Within DFT-HSE06, substitutional molybdenum on the silicon site (MoSi) in Ti3C2Si MAX phase (1 in 8) is found to have a substitutional energy of 2.66 eV. Within DFT-r2SCAN, Li substituting for Al (site 2 of 2) in Al4Zr2C5 (space group C2/m) (1 in 12) is found to have a substitutional energy of 2.76 eV. Substitutional gallium on the germanium site (GaGe) (site 1 of 2) in Hf3Ge3N8 (space group C2) (1 in 6) was studied in DFT-PBEsol, where its substitutional energy equals 0.54 eV. Within DFT-PBEsol, substitutional tantalum on the potassium site (TaK) in rhombohedral KNbO3 (space group R3m) (1 in 7) is found to have a substitutional energy of 2.82 eV. Ga substituting for Pt in Ru3Pt2 (space group I4/mmm) (1 in 10) was studied in PET-OMat-S (machine-learned potential), where its substitutional energy equals -0.46 eV. P substituting for N in a sheet of HfNAt (1 in 8) was studied in SOGGA (remark: doubtful: it includes the strain energy of another functional's geometry), where its substitutional energy equals 3.29 eV. Within DFT-PBEsol, substitutional lead on the silicon site (PbSi) (site 4 of 4) in Sn3Si4Ge7 (space group Imm2) (1 in 8) is found to have a substitutional energy of 0.61 eV. Within DFT-PBEsol, substitutional lead on the indium site (PbIn) in Y4Zn3In (space group R-3m) (1 in 4) is found to have a substitutional energy of -0.06 eV. Within PBEsol+D3, substitutional mercury on the copper site (HgCu) (site 1 of 2) in luzonite (Cu3AsS4) (1 in 15) (remark: doubtful: it includes the strain energy of another functional's geometry) is found to have a substitutional energy of 0.78 eV. Within r²SCAN+rVV10, Cr substituting for Pd in pyrite-type PdN2 (space group Pa-3) (1 in 16) (remark: doubtful) is found to have a substitutional energy of -1.43 eV. Within DFT-PBEsol, Sc substituting for Ga in spinel ZnGa2O4 (space group Fd-3m) (1 in 8) is found to have a substitutional energy of -3.59 eV. Substitutional chlorine on the oxygen site (ClO) (4-fold site) in Ca5Ir3O12 (space group P-62m) (1 in 24) was studied in DFT-r2SCAN, where its substitutional energy equals 1.34 eV. Substitutional antimony on the sulfur site (SbS) (site 1 of 2) in SnS (space group P4/m) (1 in 16) was studied in DFT-HSE06 (remark: doubtful: it includes the strain energy of another functional's geometry), where its substitutional energy equals 1.65 eV. Substitutional bromine on the selenium site (BrSe) (next to 1 Cd, 2 Pb and 3 Sn) in PbCdSn2Se4 (space group P2/m) (1 in 16) was studied in DFT-r2SCAN (remark: doubtful: the cells may differ in a second way, such as a distortion that only some of them made, so their differences needn't come from the stated change), where its substitutional energy equals 0.04 eV. Substitutional lead on the molybdenum site (PbMo) (next to 9 Mo, 2 Ta and 3 Ti) in Ti3TaMo8 (space group Immm) (1 in 24) was studied in AM05 (remark: doubtful: it includes the strain energy of another functional's geometry), where its substitutional energy equals 2.28 eV. Substitutional zinc on the cadmium site (ZnCd) in AgCd2AlO4 (space group I-42m) (1 in 8) was studied in SevenNet-0 (machine-learned potential), where its substitutional energy equals -0.72 eV. In substituting for Al in Ca2AlGeP (space group P-1) (1 in 6) was studied in DFT-r2SCAN, where its substitutional energy equals 0.54 eV. Substitutional niobium on the zirconium site (NbZr) in ZrZn3 (space group P63/mmc) (1 in 6) was studied in DFT-HSE06 (remark: doubtful: it includes the strain energy of another functional's geometry), where its substitutional energy equals 0.96 eV. Within DFT-HSE06, substitutional cadmium on the aluminum site (CdAl) (6-fold site) in Sr2CaAg2Al7 (space group C2/m) (1 in 21) is found to have a substitutional energy of 0.22 eV. Within DFT-PBEsol, substitutional indium on the gallium site (InGa) (site 3 of 4) in Ga3PSb2 (space group R3) (1 in 24) is found to have a substitutional energy of 0.43 eV. Within PET-OMat-S (machine-learned potential), Mo substituting for Au in Nb3Au2 (space group I4/mmm) (1 in 10) is found to have a substitutional energy of 1.18 eV. Within MS-B86bl, substitutional silver on the zinc site (AgZn) in Pt2ZnGa2 (space group P-3m1) (1 in 6) (remark: doubtful: it includes the strain energy of another functional's geometry) is found to have a substitutional energy of 1.11 eV. Substitutional zirconium on the calcium site (ZrCa) in SrCa3Rh (space group R-3m) (1 in 21) was studied in DFT-r2SCAN, where its substitutional energy equals 0.41 eV. Substitutional gold on the magnesium site (AuMg) in MgSeO4 (space group Pnma) (1 in 8) was studied in r²SCAN+D3(BJ)-ATM, where its substitutional energy equals 7.83 eV.